Calculated properties

Ba4MgTe5 (barium magnesium telluride) in R-3m
functional: PET-OMAD-S (machine-learned potential)
G_Hill: 16.11 GPa
VRH Young's modulus: 41.66 GPa
elastic constant C11: 49.37 GPa
elastic constant C12: 24.67 GPa
elastic constant C13: 24.95 GPa
elastic constant C33: 54.03 GPa

Rb2PdS2 (rubidium palladium sulfide) in Immm
functional: PBE0+SOC
calculated direct band gap: 3.562 eV